Simulation summary

Formula  Space group  Case  Method  DOS within ~0.2 eV of EF [states/eV per atom]
(001)-oriented orthorhombic HfTa₂Si₆ surface  #21  thickness t = 6.6 Å  PBEsol  0.903